Simulation summary

- amorphous InGaZnO4 with 6.9 OH per nm², surface Ga atom (bonded to 5 O; 4.4 Å below the adsorbate-free surface's top heavy atom) beside reacted SiMe3Cl (split into C3H9Si (on O) and Cl (on In)), coverage 0.86 per nm²: PBEsol ΔSCF on r²SCAN+rVV10 geometries (remark: its lab check passed, but had no case like this; one small patch, and a learned potential made the glass; the surface is metastable, as it has a lower form; other products may be lower) gallium 2p3/2 core-electron binding energy shift (ΔCEBE) from the same level in the substrate 0.31 eV